Calculated properties

We ran rev-vdW-DF2//r2SCAN+rVV10 on the reaction Hf(MeCp)2Me(OMe) → C14H19HfO* + H* (by C-H scission; Hf(MeCp)2Me(OMe) = methoxo(methyl)bis(methylcyclopentadienyl)hafnium) on Ru(0001) with 1 ML of H in fcc hollow sites (1.01 nm² cell) (remark: r2SCAN+rVV10 missed its lab check on barriers) and found that its apparent activation energy relative to the separated reactants is 0.84 eV.
We ran rev-vdW-DF2//r2SCAN+rVV10 on the reaction Ru(EtCp)(dmpd) → C14H19Ru* + H* (by C-H scission; Ru(EtCp)(dmpd) = (2,4-dimethylpentadienyl)(ethylcyclopentadienyl)ruthenium) at a full inhibitor layer of butanethiol (bound by BuSH → C4H9S* + ½ H2; 6.1 per nm²), less one molecule per cell, on clean (111) facet of Cu (1.48 nm² cell) (remark: not checked against measurements; an unconfirmed saddle) and found that its apparent activation energy relative to the separated reactants is 2.85 eV, its ΔE‡ (from the adsorbed state) is 3.39 eV and its ETS(inhibited) − ETS(uninhibited), each at its best site is 2.52 eV.
When the reaction O-H* + Hf(NMe2)4 → O-Hf(NMe2)3* + HNMe2 (Hf(NMe2)4 = tetrakis(dimethylamido)hafnium) at a full inhibitor layer of 1-hexyne (bound by BuCCH + OH* → C6H9* + H2O; 5.0 per nm²), less one molecule per cell, on amorphous HfO2 with 6.7 OH per nm² (1.19 nm² cell) is calculated with ωB97M-V//r2SCAN+rVV10 (remark: not checked against measurements; a surface atom is drawn up, over an unknown barrier; an unconfirmed saddle; one patch of a glass that a learned potential made), the apparent activation energy relative to the separated reactants is 0.63 eV, the ΔE‡ (from the adsorbed state) is 1.63 eV and the ETS(inhibited) − ETS(uninhibited), each at its best site is 2.75 eV.
We ran optB88-vdW//r2SCAN+rVV10 on the reaction [C4H10Si]H* + MoO2Cl2 → [C4H10Si]MoO2Cl* + HCl at a full inhibitor layer of butylsilane (bound by SiH3(nBu) → SiC4H11* + ½ H2; 5.6 per nm²) on clean TiN (100) facet (1.78 nm² cell) (remark: not checked against measurements; the reference layer relaxed to a lower form; the top may be a constrained point on the way into the layer) and found that its apparent activation energy relative to the separated reactants is 2.70 eV.
We ran ωB97M-V//r2SCAN+rVV10 on the reaction O-[C3H9Si]* + Cu(hfac)2 → O-Cu(hfac)* + [C3H9Si]hfac (Cu(hfac)2 = bis(hexafluoroacetylacetonato)copper) at a full inhibitor layer of (dimethylamino)trimethylsilane (bound by SiMe3(NMe2) + H* → SiC3H9* + C2H7N; 2.8 per nm²), less one molecule per cell, on amorphous SiO₂ with 4.1 OH per 100 Å² of surface (1.45 nm² cell) (remark: not checked against measurements; from a constrained structure, not a true saddle; one patch of a glass that a learned potential made; the slab has a lower form) and found that its apparent activation energy relative to the separated reactants is 0.97 eV and its ΔE‡ (from the adsorbed state) is 1.99 eV.
When the reaction Si(OH)(OtBu)3 → Si(OH)(OtBu)2* + OtBu* (Si(OH)(OtBu)3 = tris(tert-butoxy)(hydroxy)silane) at a full inhibitor layer of aniline (bound by aniline → C6H6N* + ½ H2; 2.7 per nm²) on clean (110) facet of W (1.48 nm² cell) is calculated with rev-vdW-DF2//r2SCAN+rVV10 (remark: not checked against measurements; from a constrained structure, not a true saddle), the apparent activation energy relative to the separated reactants is 5.18 eV, the ΔE‡ (from the adsorbed state) is 6.13 eV and the ETS(inhibited) − ETS(uninhibited), each at its best site is 6.67 eV.
We ran rev-vdW-DF2//r2SCAN+rVV10 on the reaction Ru(EtCp)2 → C14H17Ru* + H* (by C-H scission, with the H going to the surface's N; Ru(EtCp)2 = bis(ethylcyclopentadienyl)ruthenium) on bare tetragonal W2N(001), of the β-Mo2N type (1.46 nm² cell) (remark: r2SCAN+rVV10 missed its lab check on barriers; crowded by its periodic images; its electronic state is in doubt; the slab has a lower form) and found that its apparent activation energy relative to the separated reactants is -1.78 eV.
When the reaction [C6H6N]* + Hf(NMe2)4 → NMe2* + [C6H6N]Hf(NMe2)3 (Hf(NMe2)4 = tetrakis(dimethylamido)hafnium) at a full inhibitor layer of aniline (bound by aniline → C6H6N* + ½ H2; 3.9 per nm²) on Mo(110)-(2×1)-O (0.5 ML, threefold hollow sites) (1.82 nm² cell) is calculated with rev-vdW-DF2//r2SCAN+rVV10 (remark: not checked against measurements; from a constrained structure, not a true saddle), the apparent activation energy relative to the separated reactants is 3.13 eV and the ΔE‡ (from the adsorbed state) is 3.80 eV.